He + Rb system (two neutral atoms in free space), zero of energy at infinitely separated atoms, lowest electronic state obtained by scalar-relativistic LDA (remark: not checked against measurements) → pair interaction energy at an interatomic distance of 0.3 Å 655.7 eV, pair interaction energy at an interatomic distance of 0.35 Å 473.0 eV, pair interaction energy at an interatomic distance of 0.4 Å 352.0 eV, pair interaction energy at an interatomic distance of 0.45 Å 265.7 eV, pair interaction energy at an interatomic distance of 0.5 Å 202.3 eV, pair interaction energy at an interatomic distance of 0.6 Å 120.7 eV
one Cr atom on free-standing monolayer graphene with a single-hexagon pore of six missing atoms by rev-vdW-DF2 on r²SCAN+rVV10 geometries (remark: the same calculation in r2SCAN+rVV10 missed its lab check) → E_bind at the most favourable binding site, free-atom reference, positive when bound 6.81 eV, relative energy of the deepest site (zero: adatom on pristine sheet) -6.40 eV
InGaZnO4 (amorphous, bare surface), surface O atom (bonded to Zn, and to Ta of the adsorbate; 0.3 Å below the adsorbate-free surface's top heavy atom) beside the adsorbed product of the step Ta(NMe2)5 → Ta(NMe2)4* + NMe2*, adsorbate coverage of 0.86 per nm² by r²SCAN+rVV10 (remark: one small patch, and a learned potential made the glass; the product may have lower forms) → O–Zn bond length 1.96 Å, length of the O-Ta bond to the adsorbed species 1.88 Å
hydroxylated monoclinic ZrO2(-111), with 4.5 bridging OH per nm², Zr atom (in C6H18N3Zr; bonded to 3 N, and to 2 O of the surface) of the adsorbed product of the step O-H* + Zr(NMe2)4 → O-Zr(NMe2)3* + HNMe2, coverage 0.75 per nm² by HSE06 ΔSCF on r²SCAN+rVV10 geometries (remark: its lab check passed, but had no case like this; its calibration, in a metal, may not carry over; the product may have lower forms; less sure for a transition metal in a compound) → Zr 3d5/2 core-level binding energy (CLBE, from the surface's pre-adsorption vacuum level, aligned to one measured peak) 185.26 eV
MoOCl4* dissociation into MoCl4* and O* on the Si-terminated (112) surface of tetragonal MoSi2 with 19.4 preadsorbed Mo atoms per nm², in-plane cell area 1.24 nm² by optB88-vdW//rev-vdW-DF2 (remark: the same calculation in rev-vdW-DF2 missed its lab check on clean surfaces' barriers; the surface itself rearranges; the layer rearranges into a lower form than its reference; an adsorbed state may be short-lived; it may split as it lands; the barrier may be far too high, as the path may not begin at the reactant's lowest pose; only an estimate, as no saddle converged) → barrier height from the adsorbed reactant to the transition state 0.35 eV
gas-phase dissociative ionization e⁻ + PdCp(NH2) → PdCp⁺ + NH2 + 2 e⁻ by ωB97M-V//ωB97X-D3(BJ) (remark: not checked against measurements) → thermodynamic energy threshold E_thr at 0 K 9.05 eV
bare Mo(110), C atom (bonded to H, 2 C and Co; one of 5 alike) of intact adsorbed CoCp2, coverage 0.89 per nm² by RPBE ΔSCF on r²SCAN+rVV10 geometries (remark: its lab check passed, but had no case like this; partly dissociated, with a bond stretched by over 18%) → EB(C 1s) (EF = 0, calibrated to one experimental line) 284.34 eV
H-occupied O vacancy in amorphous In-Ga oxide with In:Ga = 1:2, EF − E_CBM = 0, vs. ½O2 and ½H2 by HSE (remark: a learned potential made the glass; not checked against measurements; some of its traps are shallow in r2SCAN, and may ionise in a larger cell) → formation energy standard deviation among defect sites, charge -1 0.58 eV
4H-SiC (P63mc), P on Si's site next to interstitial C, 4H polytype, charge 0, Cs symmetry, local vibrational mode: the 2nd highest of 4, shared by the defect's C and P by r²SCAN (remark: may lie within the host's longitudinal optical band) → change in harmonic wavenumber when the defect's carbon-12 atom is replaced by carbon-13 -15.9 cm-1, harmonic isotopic shift Δν relative to ¹²C on ¹³C labeling of a single site 1.40 Å from the C of the defect -11.6 cm-1
ordered Hf0.5Zr0.5O2 (#7), substitutional nitrogen impurity at the oxygen site paired with a substitutional magnesium impurity at the hafnium site, ordered phase of the alloy, minimum-energy defect configuration at each q by DD-r²SCAN (remark: the supercell may bias an open shell's anisotropy; not checked against measurements) → change in formation energy per unit tensile biaxial strain in the (001) plane for charge state +2 with the Fermi level at the valence band maximum -47 meV/%, linear coefficient of E_f(ε) for uniaxial stress in the [100] direction, ε > 0 in tension, charge state +2, εF at the VBM -12 meV/%
aqueous-phase ligand exchange [Co(HO2)(H2O)5]²⁺ + HO2⁻ → [Co(H2O2)(O2)(H2O)4]⁺ + H2O, ligand, in any protonation state: peroxide by PBE0-D3(BJ)/SMD//B3LYP-D4 with 12 explicit outer waters (remark: the same calculation in ωB97M-V/SMD missed its lab check; the method's mean absolute error on like measurements is 2.2 log units; a ligand is largely a radical, so the oxidation state is only formal) → common logarithm of the equilibrium binding constant at 25 °C 10.1
clean (110) surface of RuAl, Cl atom (bonded to Al and 2 Ru of the surface) of reacted BCl3 (split into BCl2 (on Ru) and Cl (on Al and Ru)), adsorbate coverage of 1.00 per nm² by r²SCAN+rVV10 (remark: other products may be lower) → adsorbate–surface Cl–Al bond length 2.44 Å, shortest Cl–Ru_surf bond distance 2.46 Å, longest Cl–Ru bond length to the surface 2.47 Å, height along the surface normal, measured from the adsorbate-free slab's topmost heavy atom 1.9 Å
clean (001)-oriented monoclinic HfO2 surface, F atom (bonded to Hf of the surface; accepting an H bond from O) of reacted HF (split into F (on Hf) and H (on O)), adsorbate coverage of 0.95 per nm² by r²SCAN on r²SCAN+rVV10 geometries (remark: the surface is metastable, as it has a lower form; other products may be lower) → net Bader charge of the fluorine atom in the ground state -0.74 e, net Bader charge of the core-ionized fluorine atom, core-hole charge included 0.03 e, Bader electron gain ΔN of the adsorbate in response to core ionization (overestimates the transferred charge) 0.23
gas-phase dissociative ionization e⁻ + Ga(OEt)3 → Ga(OEt)2⁺ + OEt + 2 e⁻ by r²SCAN-D4//ωB97X-D3(BJ) (remark: not checked against measurements; a structure keeps a stray imaginary mode) → thermodynamic energy threshold E_thr at 0 K 10.46 eV
reaction cyclo[CH(SiCl)CHCHCHCH]* → cyclo[CH(Si)CHCHCHCH]* + Cl* on Si-terminated C49-TiSi2(021) (axes a < c < b) by r²SCAN+rVV10//rev-vdW-DF2 (remark: not checked against measurements) → ΔrE for separately adsorbed species -0.24 eV
gaseous Mg(iPr)Cl⁻, doublet, anion of: chloro(isopropyl)magnesium by ωB97X-D3(BJ) → Hirshfeld charge of the magnesium atom 0.02 e, Hirshfeld charge on the isopropyl group -0.52 e, Hirshfeld charge of the chlorine atom -0.50 e, net Hirshfeld spin population at the Mg site 0.82, Hirshfeld spin population on the isopropyl ligand 0.14, net Hirshfeld spin population at the Cl site 0.04
pristine Co(0001), C atom (in C7H10Pt; bonded to H and 2 C; one of 2 alike) of reacted Pt(MeCp)Me3 (split into C7H10Pt (on Co) and 2 × CH3 (on Co)), adsorbate coverage of 1.19 per nm² by PBEsol ΔSCF on r²SCAN+rVV10 geometries (remark: its lab check passed, but had no case like this; other products may be lower) → EB(C 1s) (EF = 0, calibrated to one experimental line) 283.78 eV
H abstraction from adsorbed cyclo[CH2CH2CH2CH2CH2] giving adsorbed cyclo[CH2CH2CH2CH2CH] and adsorbed H on Al-terminated θ-CuAl2(001) by harmonic transition-state theory on optB88-vdW//rev-vdW-DF2 (remark: the same calculation in rev-vdW-DF2 missed its lab check on barriers) → base-10 logarithm of the forward reaction rate constant in s⁻¹ at 200 °C -1.1, base-10 logarithm of the forward reaction rate constant in s⁻¹ at 300 °C 1.1, base-10 logarithm of the forward reaction rate constant in s⁻¹ at 400 °C 2.7, log10 of the reverse reaction rate per site in s⁻¹ at unit coverages and 300 °C 2.7, common logarithm of the reaction probability per molecule striking the surface from the gas at 300 °C -10.4
Cl substituting for Co at the CoAl(110)/Si-terminated 3C-SiC(111) coincidence interface, Γ = 1/0.90 atoms/nm², 8:11 interface supercell, twisted by 12.4°, SiC lattice strained 3.1% and -3.3% by r²SCAN (remark: this method missed its lab check; an idealized interface, with no sites tried inside the SiC; may not be fully relaxed; the host has moments that may be an artifact; the interface was relaxed in a higher electronic state) → free-surface minus interface segregation energy per solute atom (Rice-Wang, negative = embrittling), with the solute on the CoAl fracture surface -2.53 eV, ΔW_sep/A, solute on the CoAl fracture surface -0.45 J m⁻²
pristine Ru(0001), C atom (bonded to 3 H and Si; one of 3 alike) of intact adsorbed SiMe3Cl, adsorbate coverage of 0.99 per nm² by r²SCAN ΔSCF on r²SCAN+rVV10 geometries (remark: not checked against measurements; at best metastable, as a reacted form is lower) → BE(C 1s) + Φ(adsorbate-free surface) − BE(C 1s, C bonded to 3 H and Si in SiMe3Cl gas) -0.86 eV, initial-state part of the C 1s shift (relative to C bonded to 3 H and Si in gaseous SiMe3Cl, after adding the adsorbate-free surface's work function) 1.17 eV, final-state (screening) part of the C 1s shift (relative to C bonded to 3 H and Si in gaseous SiMe3Cl, after adding the adsorbate-free surface's work function) -2.03 eV
gaseous YS, name: yttrium monosulfide by ωB97M-V//ωB97X-D3(BJ) → ΔE_relax (cation, neutral geometry → cation geometry) -0.03 eV, anion relaxation energy (E_relaxed − E_neutral geometry) -0.06 eV
dissociation of CoCl2Br⁻ into CoCl2⁻ and Br in the gas phase by ωB97M-V//ωB97X-D3(BJ) (remark: not checked against measurements) → dissociation energy (T = 0 K) 3.08 eV
wurtzite ZnO (#186), interstitial hydrogen atom, q = +1 by GGA-PBEsol (remark: its small supercell probably lowers the symmetry; rough, as an atom is too loosely held to be harmonic) → spring constant for stretching between hydrogen and the closest oxygen atom 43.0 eV/Å², spring constant for stretching between hydrogen and the closest zinc atom 0.6 eV/Å², k_stretch(H–Zn) for the 2nd–4th closest Zn atoms to H 1.0 eV/Å²
a-InGaZnO (In:Ga:Zn = 5:1:6) with one O atom replaced by F, O site coordinated by two Zn (2.02, 2.24 Å) and two In (2.14, 2.36 Å) in the pristine host by HSE (remark: a learned potential made the glass; not checked against measurements; one site in one model; the ion has left its site, so it's more like an interstitial near a neutral vacancy) → (+/-) charge transition level below the CBM -0.81 eV
a shorted capacitor of tetragonal (P4mm) PbTiO3 (001) between Cu(001) electrodes, 17 cation planes thick, ending in PbO, fcc Cu strained to fit the film, abrupt single-domain model by r²SCAN+rVV10 (remark: not checked against measurements; the electrode is strained by up to 8.7%; a band edge is near the Fermi level in r2SCAN+rVV10, so carriers may spill into the film) → Pz(film center)/Pz(bulk) 84 %
otherwise unpassivated Si(001)-(2×1) with Ge in the topmost layer, reaction GeH2* → Ge* + H2(g) (elimination from an adsorbed fragment; the group's H leaves with one of its own H atoms) bridging the two atoms of one dimer (Ge and Ge), A = 2.36 nm² per surface cell by rev-vdW-DF2//r²SCAN+rVV10 (remark: not checked against measurements; the surface rearranged as it relaxed) → activation barrier 0.90 eV, backward barrier from the adsorbed products 0.67 eV
process MoCl(CO)(g) + e⁻ → Mo(CO)(g) + Cl⁺(g) + 2e⁻ by r²SCAN-D4//ωB97X-D3(BJ) (remark: not checked against measurements) → thermodynamic energy threshold E_thr at 0 K 17.83 eV
gaseous MoMe(CO)2, name: dicarbonyl(methyl)molybdenum by PBE0-D3(BJ)//ωB97X-D3(BJ) (remark: not checked against measurements) → IP_vert 7.48 eV, adiabatic ionisation potential (AIP) 7.20 eV, VEA 1.21 eV
ScOsB2 (scandium osmium boride) (#62), geometry optimized at the r²SCAN level, axis convention b < a < c by HSE06 + Boltzmann transport with a constant relaxation time (remark: the same calculation in r2SCAN missed its lab check on Hall coefficients for a constant mean free path) → initial slope dρ_H/dB of the ordinary Hall resistivity for B ∥ a at 295 K (negative if electron-like) -31.2 ×10⁻¹⁰ m³/C, normal Hall coefficient at 295 K (low field along b, negative for n-type conduction) 7.52 ×10⁻¹⁰ m³/C, ordinary Hall coefficient R0 in the low-field limit (T = 295 K, H ∥ c, negative for electrons) 9.45 ×10⁻¹⁰ m³/C, ordinary Hall coefficient R0 in the weak-field limit at 295 K, averaged over directions (negative for electron-like carriers) -4.75 ×10⁻¹⁰ m³/C
reaction InHCl(g) → InH(g) + Cl(g) by PBE0-D3(BJ)//ωB97X-D3(BJ) (remark: not checked against measurements) → bond dissociation energy D_0 2.78 eV
CH3NCH2* ⟶ CH3NCH* + H* at the Si-terminated (011) facet of RhSi (MnP structure type, lattice constants b < a < c) by harmonic transition-state theory on r²SCAN+rVV10//rev-vdW-DF2 (remark: the same calculation in rev-vdW-DF2 missed its lab check on barriers) → base-10 logarithm of the forward reaction rate constant in s⁻¹ at 200 °C 7.2, base-10 logarithm of the forward reaction rate constant in s⁻¹ at 300 °C 8.1, base-10 logarithm of the forward reaction rate constant in s⁻¹ at 400 °C 8.7, log10 of the reverse reaction rate per site in s⁻¹ at unit coverages and 300 °C 7.2, common logarithm of the reaction probability per molecule striking the surface from the gas at 300 °C 0.0
Cl on O's site in a stack of orthorhombic Hf0.5Zr0.5O2 between TiN(111) electrodes with 5.6 more O per nm², 1.6 Å from the electrode's outer plane at interface 2, at a site bonded to 3 Ti + 1 Zr, 6.3×10¹³ per cm² by GGA-PBEsol (remark: one site in one model; the oxide holds a little charge at the Fermi level; only its sign was checked against measurements) → ΔΦB,n (> 0 when the effective work function increases) -0.08 eV